First-principles data

[DD-PBE0 on HSE06 geometries] silicon, Na–Pt complex (Na_i–Pt_Si), charge 0, spin 1/2, about C1 symmetry, nucleus: Na with 9 Si at 2.51 to 2.83 Å and 1 Pt at 2.67 Å, part of the defect, 2.67 Å from the atom with the most spin (remark: the ground state is unsure): ²³Na quadrupolar coupling constant CQ = -0.94 MHz, ∫(ρ↑ − ρ↓) dV over the atom's Voronoi cell = 0.008 electrons